Simulation summary

Within r²SCAN+rVV10 with HSE06 band edges, NdSb(100) (Fm-3m)/KCl(100) (Fm-3m), fit 2 (remark: this method failed a lab check: a barrier's change between two metals on one substrate; 4f levels left out) is found to have an n-type barrier height of 2.36 eV and a p-type barrier height of 4.23 eV.

Within r²SCAN+rVV10 with HSE06 band edges, F-43m InAs(110) on P3121 Te(10-10) is found to have a valence band offset of InAs with respect to Te of -0.506 eV and a conduction band offset of InAs with respect to Te of -0.627 eV.

La(0001) (P6_3/mmc) deposited on CaF2(111) (Fm-3m) was studied in r²SCAN+rVV10, where its minimum interfacial distance equals 2.59 Å and its dipole potential step across the interface equals 1.44 eV.

Within r²SCAN+rVV10, Fd-3m La2Hf2O7(110) on Cc Cu2SnS3(010) is found to have a work of separation per unit area of 0.941 J/m², a minimum interfacial distance of 2.00 Å and a dipole potential step across the interface of -1.08 eV.

Pm-3m YZn(100) on I41/a ZrGeO4(001) was studied in r²SCAN+rVV10 (remark: this method failed a lab check: work of separation), where its work of separation per unit area equals 2.40 J/m².

Nb2O5(100) (C2/c) covered by AlPO4(10-10) (P3_121) was studied in r²SCAN+rVV10 with HSE06 band edges, where its valence band offset of AlPO4 with respect to Nb2O5 equals -3.06 eV and its conduction band offset of AlPO4 with respect to Nb2O5 equals 0.674 eV.

Within r²SCAN+rVV10, CdS(11-20) (P6_3mc) deposited on CsPbF3(110) (Pm-3m) is found to have a work of separation per unit area of 0.376 J/m², a minimum interfacial distance of 2.21 Å and a dipole potential step across the interface of 0.868 eV.

HfSSe/PtTe2 bilayer was studied in r²SCAN+rVV10 with HSE06 band edges (remark: unreliable, as it has next to no gap; this method failed a lab check: barrier for holes), where its valence band offset of PtTe2 with respect to HfSSe equals 1.40 eV.